Computed values

Compound & Symmetry & Theory & Remark & E$_{form}$ [eV/atom] & measured \\
\hline
orthorhombic YLaGe$_{3}$ & Cmcm, orthorhombic & PET-MAD-S 1.6 (machine-learned potential) & - & -0.85 & - \\
Ag2CuInSe4 & I-42m & DFT (PBEsol) & - & -0.15 & - \\
BaCaSc8Ga10 & I4/mmm & r2SCAN meta-GGA & - & -0.58 & - \\
Ti2Cr2CuTe8 & Imm2 & vdW-DF-C09 & doubtful: it includes the strain energy of another functional's geometry & -0.32 & - \\
BaSrLa2Ni2O8 & Amm2 & r2SCAN-L & doubtful: it includes the strain energy of another functional's geometry & -2.55 & - \\
tetragonal Pt$_{4}$Si & P4/nmm, tetragonal & DFT (PBEsol) & - & -0.46 & - \\
SrMg2Sn2 & P4/nmm & DFT-LDA & doubtful: it includes the strain energy of another functional's geometry & -0.47 & - \\
tetragonal HfSiSe$_{4}$ & I4$_{1}$/a, tetragonal & PET-OMat-S (machine-learned potential) & - & -0.64 & - \\
Mg2RuSn & P63/mmc & HSE06 hybrid DFT & doubtful: it includes the strain energy of another functional's geometry & -0.22 & - \\
monoclinic HfSbS$_{4}$ & C2/m, monoclinic & HSE06+D3(BJ) & doubtful: it includes the strain energy of another functional's geometry & -1.04 & - \\
tetragonal Al$_{5}$CuRh$_{4}$ & P4/mmm, tetragonal & HSE06 hybrid DFT & doubtful: it includes the strain energy of another functional's geometry & -1.13 & - \\
rhombohedral Zn$_{3}$BeTe$_{3}$S & R3m, rhombohedral & PET-MAD-S 1.6 (machine-learned potential) & - & -0.64 & - \\
chalcopyrite SnCdP$_{2}$ & I-42d, tetragonal & r2SCAN meta-GGA & - & -0.17 & formation enthalpy = -89.8 kJ/mol \\
NbPt3Al2 & P4/mmm & DFT-LDA & doubtful: it includes the strain energy of another functional's geometry & -0.87 & - \\
monoclinic Au$_{2}$Pd$_{8}$Te & C2/m, monoclinic & DFT (PBEsol) & - & -0.15 & - \\
hexagonal Zn$_{4}$LaBa & P6/mmm, hexagonal & DFT (PBEsol) & - & -0.26 & - \\